Simulation summary

Within r²SCAN shifted to the HSE06 gap, Al₂K₂Sb₂O₇ in P3̄m1, No. 164 is found to have a long-wavelength limit of the optical refractive index n_∞ of 1.76, a high-frequency dielectric constant ε_∞ of 3.10, an index of refraction n for 589 nm light of 1.80, a Δn (long-wavelength limit) of 0.060, a birefringence Δn at 589 nm of 0.074 and a V-number of 25.
RhCo₂Sr₃O₉ in C2, No. 5 was studied in r²SCAN+U, where its effective mass of electrons along the crystallographic b axis equals 0.47 m₀ and its electron effective mass along the a axis equals 15 m₀.
Within r²SCAN+rVV10, Al₂Ba₃As₄ in Pnma, No. 62 is found to have a K/G of 1.72, a longitudinal sound velocity of 3.94 km s⁻¹, a speed of sound (transverse waves) of 2.26 km s⁻¹, a Debye-averaged speed of sound of 2.51 km s⁻¹, a T_Debye of 243 K and an amorphous limit of the lattice thermal conductivity of 0.50 W/m-K.
Within r²SCAN+U, CaCoP₂O₈ in C2/m, No. 12 is found to have an elastic stiffness constant C44 of 30.5 GPa, an elastic stiffness constant C55 of 52.7 GPa, an elastic stiffness constant C66 of 36.8 GPa, an elastic stiffness constant C15 of -30.9 GPa, an elastic stiffness constant C25 of -10.5 GPa and an elastic stiffness constant C35 of 2.5 GPa.
C₁₃H₁₄N₂O₄ in P2₁, No. 4 was studied in r²SCAN+rVV10 shifted to the HSE06 gap, where its long-wavelength limit of the optical refractive index n_∞ equals 1.74, its high-frequency dielectric constant ε_∞ equals 3.03, its index of refraction n for 589 nm light equals 1.78, its Δn (long-wavelength limit) equals 0.301, its birefringence Δn at 589 nm equals 0.352 and its V-number equals 23.
Within r²SCAN+U, PaNiCd₂O₆ in C2/m, No. 12 is found to have an average volume per atom of 12.6 A^3/atom.
Within r²SCAN+U, Li2CdFeCl6 in P1 is found to have a heat of formation of -1.57 eV atom⁻¹.
MnCoB in Pnma was studied in r2SCAN, where its rigidity modulus equals 129 GPa, its modulus of elasticity equals 320 GPa, its Poisson's ratio equals 0.24, its crystal density equals 7.24 g cm⁻³, its hydrostatic bulk modulus equals 201 GPa and its A^U equals 0.86.
Within r²SCAN shifted to the HSE06 gap, YbCmV₂O₈ in I4̄m2, No. 119 is found to have an index of refraction at 589 nm for light polarized perpendicular to the c-axis of 1.93 and a refractive index at 589 nm for light polarized along c of 2.06.
Within r²SCAN with spin–orbit coupling, Na4OI2 in I4/mmm is found to have a spin-orbit splitting energy Δ_0 of the valence band of 0.094 eV, a magnitude of the valence-band spin splitting of 0.00 meV, a valence-band spin-splitting coefficient α of 0.00 eV Å, a conduction band spin-splitting energy of 0.00 meV and a spin-splitting coefficient α for conduction electrons of 0.00 eV Å.
Sc₈C₃S₄F in R3̄m, No. 166 was studied in r2SCAN, where its incompressibility equals 120 GPa.
Within r2SCAN, CuZn2(AsO4)2 in P-1 is found to have a number of electrons in occupied 4p states per As atom of 1.2, an arsenic 4p band centre (filled states only, valence band top at zero) of -5.27 eV, a number of electrons in occupied 2p states per O atom of 5.1 and an oxygen 2p band centre (filled states only, valence band top at zero) of -3.11 eV.
Within r2SCAN, Sc₆BiO₁₂ in R3̄, No. 148 is found to have a worst-axis resistivity scaling figure of merit ρ_0 × λ of 91.3 ×10⁻¹⁶ Ω m² and a transport spin polarization of -98 %.
Pt₃RhLa₂Sb₄ in P4̄m2, No. 115 was studied in r2SCAN, where its worst-axis resistivity scaling figure of merit ρ_0 × λ equals 41.2 ×10⁻¹⁶ Ω m².
Within r2SCAN, Nb3VC2P2 in P3m1 is found to have an average partial charge on niobium by Bader partitioning of 1.55 e, an average partial charge on vanadium by Bader partitioning of 1.39 e, an average partial charge on carbon by Bader partitioning of -1.81 e and an average partial charge on phosphorus by Bader partitioning of -1.21 e.
La2TiRh3P4 in P-4m2 was studied in r2SCAN, where its wavelength of the dip in R(λ) equals 670 nm and its R at the reflectance dip equals 44 %.